r²SCAN run on hexagonal SiC in P6₃mc, silicon recoil atom, 4H polytype, on one of the polytype's inequivalent sites, bonded to 4 C, 192-atom cell at 0 K, kicked along [1 -0.01 -0.99 -0.23], 4° from pointing at a bonded neighbour, on a line that passes 0.1 Å from the C atom 1.9 Å ahead, one trajectory after a recoil of 20.6 eV (remark: not checked against measurements) finished: potential energy over the perfect crystal's (at the trajectory's highest frame) = 17.47 eV
RPBE on r2SCAN geometries run on Si₃N₄, nitrogen recoil atom, β-Si3N4 structure, on a threefold axis, bonded to 3 Si, 182-atom cell at 0 K, kicked along [0.03 -0.27 0.24 1], 41° from pointing at a bonded neighbour, on a line that passes 0.9 Å from the N atom 2.7 Å ahead, one trajectory after a recoil of 17.2 eV (remark: not checked against measurements) finished: potential energy over the perfect crystal's (at the trajectory's highest frame) = 13.33 eV